r2SCAN+rVV10 with HSE06 band edges gives a SrMg2Sb2(0001)/tungsten disulfide (0001) heterostructure a valence offset (film less substrate) of 1.22 eV and a conduction offset (film less substrate) of 1.01 eV.

r2SCAN+rVV10 with HSE06 band edges gives a magnesium oxide (100)/arsenic telluride (100) heterostructure a valence offset (film less substrate) of -1.43 eV and a conduction offset (film less substrate) of 4.60 eV.

r2SCAN+rVV10 with HSE06 band edges predicts that a hexagonal boron nitride (0001)/KErTe2(10-14) heterostructure (remark: 4f levels left out) has a valence offset (film less substrate) of -2.25 eV and a conduction offset (film less substrate) of 1.62 eV.

r2SCAN+rVV10 with HSE06 band edges gives a tellurium dioxide (101)/strontium hydride chloride (001) heterostructure a valence offset (film less substrate) of -0.479 eV and a conduction offset (film less substrate) of -1.39 eV.